DFT (r2SCAN) predicts that AlGaCdS4 in I-4, no. 82 has a distance to the next valence band of 0.00 eV.
r²SCAN+U predicts that FeBa3SbO7 in I4mm, no. 107 has a distance to the next valence band of its spin of 0.49 eV.
r²SCAN+U+rVV10 predicts that InTi2I6 in C2 has an electron mass (normal to the ab plane) of 4.3 m_e, an electron mass (along a) of 6.8 m_e and an electron mass (along b) of 12 m_e.
DFT (r2SCAN) predicts that Nb3Ba2TlO10 in P4/mmm, no. 123 has a r2SCAN gap without the coupling of 1.93 eV.